DFT results

LDA run on Zr2FeSi2 in P4/mbm, (100) facet, film thickness 12.3 Å finished: electron work function = 3.93 eV
HSE12s run on BaCaNi4Ge2 in P-6m2, (11-20) facet, film thickness 8.1 Å finished: electron work function = 3.16 eV
TM run on RhZn2Ga in P63/mmc, (0001) facet, film thickness 4.0 Å (remark: doubtful) finished: electron work function = 4.13 eV
TASK run on SiP, neutral P vacancy in a sheet, 64-atom cell finished: electron work function = 5.33 eV
mTASK run on LaIrAuAl5 in Imm2, (010) facet, film thickness 11.0 Å finished: electron work function = 3.62 eV
HSEsol run on MgMnSi in P4/nmm, (100) facet, film thickness 5.7 Å (remark: doubtful) finished: electron work function = 4.23 eV
HSE06 run on Mg2AuAg in Fm-3m, (110) facet, film thickness 13.8 Å finished: electron work function = 4.07 eV
HSE06 run on MgTiCuIn, (110)-oriented film, around 11 angstroms thick, outermost indium swapped out for aluminum (remark: doubtful) finished: electron work function = 3.91 eV